[DFT-LDA] tetragonal NbTiMoCo (P4mm, no. 99), in the HfTiMoCo lattice: calculated bandgap = 0.00 eV
[DFT (PBEsol)] orthorhombic MnSnSb₂O₈ (Cmmm, no. 65) (remark: not the ground state): net magnetic moment μ = 0.39 μB per atom
[r²SCAN+rVV10] antiperovskite Ni₃GaC: formation energy = -0.09 eV/atom
[r²SCAN+D3(BJ)] trigonal Hf₃Br₂Cl₄ (P3m1, no. 156): volume per atom = 22.2 Å³/atom
[SevenNet-0 (machine-learned potential)] hexagonal Cs₂Zn₂SbP (P-6m2, no. 187) (remark: without LO-TO splitting): highest-frequency Γ mode without LO–TO splitting = 196 1/cm
[DFT (PBEsol)] MnFe3Co3Pt (P4mm) (remark: not the ground state): DOS within ~0.2 eV of EF = 1.128 states/eV per atom, spin polarisation of the electronic states near the Fermi level = -7.22 %, maximum local spin moment = 2.961 μB, MCA energy (positive for easy-axis anisotropy) = 0.595 meV per atom, K_MCA (> 0 for an easy axis) = 8.210 MJ/m³, orbital contribution to the magnetic moment of the most magnetic element = 0.095 μB
[optPBE-vdW] orthorhombic Nb₃B₄ (Immm, no. 71), +3.6% axial strain along [100] at fixed cross-section: DOS within ~0.2 eV of EF = 0.307 states/eV per atom
[r2SCAN meta-GGA] monoclinic InSbS₂ (C2/m, no. 12): calculated direct gap Eg,dir = 0.985 eV